## (La, Na) co-doped Ruddlesden-Popper Sr$_4$Ti$_3$O$_{10}$ (2 La and 2 Na on Sr sites per 2 formula units), lowest arrangement found, stress-free, space group Pc
DD-PBE0 on r2SCAN+rVV10 geometries results
remark: not checked against measurements; the Ruddlesden-Popper cell can't hold tilts that may lower it; its symmetry isn't settled
computed band gap E$_g$: 3.83 eV

## bilayer of WSiGeN4 (N-Si-N-W-N-Ge-N from the bottom) on WSi2N4 in AbBcBbA BaAcAaB stacking, sites labeled bottom to top, uppercase for anions and lowercase for cations, strained to the same lattice parameter
rev-vdW-DF2 with spin-orbit coupling results
remark: not checked against measurements
valence band maximum at the Γ point with respect to the top-surface vacuum level: -5.791 eV
fraction of the VBM state localized on layer 1 from the bottom: 61 %
fraction of the VBM state localized on layer 2 from the bottom: 39 %
conduction band minimum at K relative to the top vacuum level: -3.997 eV
layer 1 character of the conduction-band minimum (bottom layer = 1): 0.00 %
layer 2 character of the conduction-band minimum (bottom layer = 1): 100 %

## AlN, N self-interstitial paired with a S substitutional on N, lowest-energy configuration for each charge state
DFT-HSE06 results
remark: the pair may not be bound; not checked against measurements
(+/0) level relative to the valence band maximum: 1.43 eV
∂(ε(+1/0) − E$_{VBM}$)/∂P: 5 meV/GPa
pressure coefficient of the energy separation from the (+1/0) level up to the CBM: 39 meV/GPa

## CH$_3$CH$_2$CH$_2$* on Si-terminated Mo$_5$Si$_3$(110)
rev-vdW-DF2 results
d$_{min}$(C–Mo), adsorbate C to surface Mo: 2.24 Å
d$_{min}$(H–Mo), adsorbate H to surface Mo: 1.98 Å
length of the C–H bond in the adsorbed state: 1.16 Å
internal C-C bond length of the adsorbate: 1.53 Å

## the reaction Al(acac)I* → AlI* + acac* on Al-terminated Ni2Al3(10-11), acac: acetylacetonate
rev-vdW-DF2 results
length of the breaking Al-O bond in the transition state: 1.99 Å
absolute value of the transition-state imaginary frequency, frozen slab: 59 cm^-1
net atomic Bader charges summed over the adsorbate in the transition state: -2.27 e
ZPVE correction to the forward barrier height: 0.00 eV

## a single Mg adatom at a B step (with a triangular microfacet) of Ti(0001)
r2SCAN+rVV10 results
remark: this method missed its lab check on barriers
ledge diffusion barrier, hopping at the foot of the step: 0.151 eV
activation energy for hopping down over the step edge, starting at the upper edge: 0.740 eV
energy barrier for an adatom at the upper step edge to descend by exchange with a step-edge atom: 0.506 eV

## N on O's site in amorphous In-Ga-Zn oxide (In:Ga:Zn = 5:1:3), at an O site originally bonded to Zn at 1.91 Å, Zn at 1.99 Å, In at 2.25 Å
DFT-r2SCAN results
remark: a learned potential made the glass; not checked against measurements, and a related check on crystals missed; a single hole may be bound too weakly; one site in one model
correlation energy U: -0.29 eV

## ZrHfO$_4$ in Pc, Sc substitutional on Hf paired with a N substitutional on O, polar orthorhombic phase, Hf and Zr in alternate (001) planes, charge +3, spin 1/2, on the O site with 2 Hf and 1 Zr at a mean 2.11 Å, about C1 symmetry, nucleus: O with 1 N at 1.34 Å, 1 Sc at 2.14 Å, 1 Zr at 2.37 Å and 1 Hf at 2.85 Å, 1.34 Å from the atom with the most spin
r2SCAN on HSE06 geometries results
remark: in a test radical the isotropic part was over 25% off the all-electron value
isotropic part of the ¹⁷O hyperfine tensor: -28.7 MHz
A$_{dip}$(¹⁷O) (A∥ = A$_{iso}$ + 2A_dip): -34.8 MHz

## reaction Ru(EtCp)2* → Ru(EtCp)* + (EtCp)* on Ru(10-15) precovered with 5.9 O per nm², A = 1.69 nm²
RPBE//rev-vdW-DF2 results
remark: the layer rearranges into a higher form than its reference, and a lower one may exist; an adsorbate's ring lies on the surface, and has nearly left its metal; an adsorbed state may be short-lived; the search may have missed a lower arrangement of the layer; the reactant is unbound in this method, so this means little
transition-state energy relative to the adsorbed reactant: 0.32 eV

## amorphous In-Ga-Zn oxide (In:Ga:Zn = 5:1:6), O atom (bonded to 1 In and 3 Zn; 3.04 Å from the defect) at an O vacancy (charge +2; the missing O was bonded to 4 Zn; nearest metals Zn at 2.5 Å, Zn at 2.6 Å, Zn at 2.6 Å, Zn at 2.9 Å and Zn at 3.0 Å)
LAK on r2SCAN geometries results
remark: such values missed their lab check; a learned potential made the glass
¹⁷O NMR quadrupolar coupling parameter C_Q: -2.02 MHz

## interstitial-type C defect near the boundary of non-crystalline Al$_2$O$_3$ on non-crystalline InGaZn$_4$O$_7$, 5.7 Å into the amorphous InGaZn4O7 from interface 2, bonded to 3 O at charge +4, bonded to 1 In + 2 O at charge +2
DFT-r2SCAN results
remark: one site in one model; one charge is only metastable; the glass itself may hold the carrier; includes a wider rearrangement of the stack; not converged with the cell's size; an unsure charge correction; its depth differs with its charge; the same calculation in HSE06 missed its lab check
thermodynamic transition level ε(+4/+2) relative to the valence band maximum of amorphous InGaZn$_4$O$_7$: 1.75 eV

## ClF$_3$ adsorbed on a bare In$_{0.5}$Ga$_{0.5}$As(110) slab, intact molecule, surface coverage 0.69 nm^-2
r2SCAN+rVV10 results
remark: partly dissociated, with a bond stretched by over 18%; the alloy is an ordered stand-in; at best metastable, as a reacted form is lower in r2SCAN+rVV10
deformation energy of the substrate: 0.37 eV
molecular deformation energy on adsorption: 1.49 eV
interaction energy of the deformed adsorbate and surface: -3.41 eV
nonlocal dispersion contribution to the adsorption energy: -0.24 eV
ZPE change on adsorption: -0.02 eV
highest adsorbate harmonic frequency: 513 cm^-1

## amorphous Al$_2$O$_3$ with a surface OH density of 7.2 nm⁻², C atom (in C16H41HfN4; bonded to 2 H, N and C; C-N 1.46 Å, C-C 1.53 Å; one of 7 alike) of reacted Hf(NEt2)4 (turned into C16H41HfN4 (with H from the slab, on O)), coverage 0.45 × 10¹⁴ cm⁻²
r2SCAN ΔSCF on r2SCAN+rVV10 geometries results
remark: its lab check passed, but had no case like this; one small patch, and a learned potential made the glass; the surface is metastable, as it has a lower form; other products may be lower
C 1s core ionization energy (relative to the vacuum level of the surface with no adsorbate, calibrated using one experimental peak): 290.35 eV

## the reaction SiCl3N(C(CH3)(NCH(CH3)2))(CH(CH3)2)* → SiCl2N(C(CH3)(NCH(CH3)2))(CH(CH3)2)* + Cl* on Ni/Si-terminated NiSi(010) (axes b < a < c)
rev-vdW-DF2 results
remark: this method missed its lab check
apparent activation energy relative to the gas-phase reactant: -0.75 eV

## dissociation of adsorbed HCOO into adsorbed HCO and O on Rh(100)
r2SCAN+rVV10//rev-vdW-DF2 results
remark: not checked against measurements
ΔE$_{rxn}$ (species adsorbed separately): -0.17 eV

## hexagonal TaN in P$\bar{6}$2m, Rh interstitial migration
DFT-r2SCAN results
remark: not checked against measurements; may not be converged with the cell's size
solution energy at the highest saddle point, relative to bulk Rh: 9.88 eV

## amorphous In-Ga-Zn oxide (In:Ga:Zn = 3:2:1), O atom (neighbours Ga at 1.85 Å (which has 5 O), In at 2.16 Å (6 O), In at 2.23 Å (6 O)), defect-free, quenched sample 3, 1 eV broadening, energy scale calibrated to ZnO's measured peak
r2SCAN with a full core hole results
remark: such values missed their lab check; a learned potential made the glass
energy position of peak 5 of 5 in the O K-edge X-ray absorption near-edge structure: 545.6 eV

## cassiterite (SnO$_2$), Cu interstitial defect, net charge +2, 1 unpaired e⁻, 1E20 defects/cc, free-carrier scattering omitted
PBEsol (partly with r2SCAN force constants) + T-matrix and Boltzmann transport results
remark: the same calculation in r2SCAN missed its lab check on dopants that give free carriers; the defect's scattering is probably a little low; leaves out scattering by the defect's spin or reorientation
κ$_{lat}$ perpendicular to c at room temperature: 20.9 W/(m K)
lattice contribution to the thermal conductivity in the c direction at room temperature: 30.4 W/(m K)

## vapor-phase ligand metathesis of Co(CH$_2$CHCH$_2$)(CO)$_3$ with Al(CH$_3$)$_3$ giving Co(CH$_3$)(CO)$_3$ and Al(CH$_2$CHCH$_2$)(CH$_3$)$_2$
ωB97X-D3(BJ) results
reacting Co-C bond length in reactant 1: 1.99 Å
MBO of the reacting Co–C bond in reactant 1: 1.93
q$_{Hirshfeld}$(Co) in the first reactant: -0.02 e
r(Al-C) for the reacting bond of reactant 2: 1.96 Å
Mayer bond order in reactant 2 of the Al–C bond involved in the reaction: 1.05
Hirshfeld atomic charge q(Al) in the second reactant: 0.59 e

## freestanding ZrO$_2$ membrane with (001) faces and 6 cation layers, derived from the tetragonal P42/nmc polymorph, indexed with a = 3.6 Å, b = 3.6 Å, c = 5.2 Å, coverage of 1 NH$_3$ per 26 Å² on each surface
r2SCAN on r2SCAN+rVV10 geometries results
remark: not checked against measurements; the film left that phase as it relaxed, and what it became depends on the search
surface excess energy per unit area relative to the parent crystal and gaseous NH$_3$ at 0 K, averaged over both sides: 0.587 J/m^2
excess energy over the bulk monoclinic (P21/c) polymorph and free NH$_3$ molecules at 0 K: 237.6 meV per cation

## gaseous Hdmamp, name: 1-dimethylamino-2-methyl-2-propanol
binary-encounter-Bethe (BEB) theory on G0W0 levels//ωB97X-D3(BJ) results
remark: this method missed its lab check
maximum total ionisation cross section by electron impact: 21.7 Å²

## chd* → cyclo[CH$_2$CHCHCHCHCH]* + H* on Mo(110) at an I precoverage of 5.3 nm⁻², 1.12 nm² cell, chd: 1,3-cyclohexadiene
RPBE//rev-vdW-DF2 results
remark: the layer rearranges into a higher form than its reference, and a lower one may exist; any barrier to entering the layer is left out
apparent activation energy relative to the gas-phase reactant: 2.08 eV

## amorphous indium gallium zinc oxide with an atomic ratio of In:Ga:Zn = 10:1:1, O atom (bonded to 3 In; 3.88 Å from the defect) at an O vacancy holding one H (charge -1; as H on metal; the missing O was bonded to 4 In; nearest metals In at 1.7 Å, In at 1.9 Å, In at 2.6 Å, In at 2.6 Å and In at 4.0 Å)
DFT-r2SCAN results
remark: not checked against measurements; a learned potential made the glass; it may ionize in a larger cell; metals trap two of the electrons, and in HSE06 such forms are almost never as stable as charge +1; without the cell's charged background, about 0.2 eV higher per unit of positive charge; with the core hole its sign may differ
O 1s binding energy shift without final-state effects, relative to the O average in the defect-free film: -0.14 eV
initial-state O 1s core-level binding energy shift relative to the same atom in the defect-free structure: -0.14 eV

## fluorinated bixbyite Y$_2$O$_3$(111) slab with 3.1 bridge-site F atoms per nm² of surface, F atom (in C5HF6O2; bonded to C, and to Y of the surface) of reacted hexafluoroacetylacetone (enol) (split into C5HF6O2 (on Y) and H (on O)), coverage 0.52 × 10¹⁴ cm⁻²
r2SCAN on r2SCAN+rVV10 geometries results
remark: other products may be lower
Q$_{Bader}$ of F (ground state): -0.67 e
Q$_{Bader}$ of F (final state, incl. core-hole charge): 0.04 e
core-hole-induced increase in the adsorbate's Bader electron count (overestimates CT): 0.10